[r2SCAN meta-GGA] RbCoHfS3 in P21/m: mean Bader basin volume V_Bader of Rb = 26.8 Å^3, mean Bader basin volume V_Bader of Co = 12.4 Å^3, mean Bader basin volume V_Bader of Hf = 12.3 Å^3, mean Bader basin volume V_Bader of S = 28.1 Å^3
[r2SCAN meta-GGA] Sr2Pt3AuSn4 in P-4m2: mean Bader basin volume V_Bader of Sr = 19.4 Å^3, mean Bader basin volume V_Bader of Pt = 28.0 Å^3, mean Bader basin volume V_Bader of Au = 25.8 Å^3, mean Bader basin volume V_Bader of Sn = 21.8 Å^3
[r2SCAN meta-GGA] La3Pd4Ag2 in C2/m: mean Bader basin volume V_Bader of La = 22.2 Å^3, mean Bader basin volume V_Bader of Pd = 23.8 Å^3, mean Bader basin volume V_Bader of Ag = 22.4 Å^3
[r2SCAN meta-GGA] Ba2PdPtZn6 in Fm-3m: mean Bader basin volume V_Bader of Ba = 28.5 Å^3, mean Bader basin volume V_Bader of Pd = 23.1 Å^3, mean Bader basin volume V_Bader of Pt = 27.1 Å^3, mean Bader basin volume V_Bader of Zn = 21.1 Å^3
[r2SCAN meta-GGA] Ca2Cu4Ga3 in Cmce: mean Bader basin volume V_Bader of Ca = 13.4 Å^3, mean Bader basin volume V_Bader of Cu = 17.1 Å^3, mean Bader basin volume V_Bader of Ga = 18.9 Å^3
[r2SCAN meta-GGA] BaY2F8 in C2/m: mean Bader basin volume V_Bader of Ba = 22.7 Å^3, mean Bader basin volume V_Bader of Y = 11.7 Å^3, mean Bader basin volume V_Bader of F = 13.5 Å^3
[r2SCAN meta-GGA] Li2Sc2TiS6 in C2/m: mean Bader basin volume V_Bader of Li = 3.7 Å^3, mean Bader basin volume V_Bader of Sc = 9.8 Å^3, mean Bader basin volume V_Bader of Ti = 8.9 Å^3, mean Bader basin volume V_Bader of S = 28.6 Å^3
[r2SCAN+rVV10] RbBiCl4 in C2/c: mean Bader basin volume V_Bader of Rb = 29.1 Å^3, mean Bader basin volume V_Bader of Bi = 20.7 Å^3, mean Bader basin volume V_Bader of Cl = 34.5 Å^3
[r2SCAN+rVV10] NaPbZnCl5 in C2/c: mean Bader basin volume V_Bader of Na = 8.7 Å^3, mean Bader basin volume V_Bader of Pb = 25.6 Å^3, mean Bader basin volume V_Bader of Zn = 12.5 Å^3, mean Bader basin volume V_Bader of Cl = 31.6 Å^3
[r2SCAN+rVV10] BaCu2Sb4 in Fddd: mean Bader basin volume V_Bader of Ba = 31.1 Å^3, mean Bader basin volume V_Bader of Cu = 17.9 Å^3, mean Bader basin volume V_Bader of Sb = 33.2 Å^3
[r2SCAN meta-GGA] Mn4InGeC2 in P-6m2: mean Bader basin volume V_Bader of Mn = 9.9 Å^3, mean Bader basin volume V_Bader of In = 20.4 Å^3, mean Bader basin volume V_Bader of Ge = 16.9 Å^3, mean Bader basin volume V_Bader of C = 10.1 Å^3
[r2SCAN meta-GGA] Zr6ON2 in Pnnm: mean Bader basin volume V_Bader of Zr = 18.1 Å^3, mean Bader basin volume V_Bader of O = 10.8 Å^3, mean Bader basin volume V_Bader of N = 12.3 Å^3
[r2SCAN meta-GGA] HfZrC in C2/m: mean Bader basin volume V_Bader of Hf = 19.5 Å^3, mean Bader basin volume V_Bader of Zr = 17.0 Å^3, mean Bader basin volume V_Bader of C = 14.4 Å^3
[r2SCAN meta-GGA] Ca2Co2Sn2C in C2/m: mean Bader basin volume V_Bader of Ca = 14.1 Å^3, mean Bader basin volume V_Bader of Co = 16.7 Å^3, mean Bader basin volume V_Bader of Sn = 29.7 Å^3, mean Bader basin volume V_Bader of C = 15.1 Å^3
[r2SCAN meta-GGA] VGe in Cmcm: mean Bader basin volume V_Bader of V = 11.4 Å^3, mean Bader basin volume V_Bader of Ge = 18.2 Å^3
[r2SCAN+U] Pb2CuPuO8 in C2/m: mean Bader basin volume V_Bader of Pb = 14.7 Å^3, mean Bader basin volume V_Bader of Cu = 10.4 Å^3, mean Bader basin volume V_Bader of Pu = 13.8 Å^3, mean Bader basin volume V_Bader of O = 14.1 Å^3